Q: What does rev-vdW-DF2 give for CH3CHCO* + O* → CH2CHCO* + OH* on Co(0001)?
A: The C-H separation at the saddle point for the dissociating bond is 1.50 Å, the d(H–O) at the transition state for the incipient bond is 1.27 Å, the imaginary frequency of the transition state (magnitude, rigid slab) is 1523 cm⁻¹, the net QTAIM charge on the adsorbate in the transition state is -1.48 e and the zero-point energy correction to the forward activation energy is -0.19 eV.

Q: What does rev-vdW-DF2 give for a 5-layer stack of WS2 in AbA BcB CaC AcA CaC stacking (registry given bottom first, anions in caps) (remark: not checked against measurements)?
A: The average electrostatic potential at the atoms of layer 2 relative to those of layer 1 (layers numbered from the bottom) is -52.3 mV, the average electrostatic potential at the atoms of layer 3 relative to those of layer 2 (layers numbered from the bottom) is -61.2 mV, the average electrostatic potential at the atoms of layer 4 relative to those of layer 3 (layers numbered from the bottom) is -0.9 mV and the average electrostatic potential at the atoms of layer 5 relative to those of layer 4 (layers numbered from the bottom) is -8.1 mV.

Q: What does rev-vdW-DF2//r2SCAN+rVV10 give for MoO2Cl2 adsorbed on a full inhibitor layer of bis(dimethylamino)dimethylsilane (bound by SiMe2(NMe2)2 → SiC4H12N* + C2H6N*; 1.3 per nm²) on bare (110) face of tungsten (1.48 nm² supercell) (remark: not checked against measurements)?
A: The energy change on adsorption of the intact molecule (negative if bound) is -2.92 eV.

Task: estimate the RPBE at r2SCAN's lattice result for a pair made of a Be atom occupying an Al lattice site and a B atom occupying an Al lattice site in 2H-AlN (charge -1, C1 symmetry, local vibrational mode: the only one, in a phonon gap) (remark: its lab check passed, but had no case like this).
Answer: harm. freq. 595 cm⁻¹